Simulation summary

[r²SCAN+rVV10] Ni4Cu3Si (I4/mmm): Wad on sapphire(0001) (r²SCAN+rVV10) = 1.79 J/m^2
[r²SCAN+rVV10] CaNi4P3 (P4/mmm): Wad on sapphire(0001) (r²SCAN+rVV10) = 1.70 J/m^2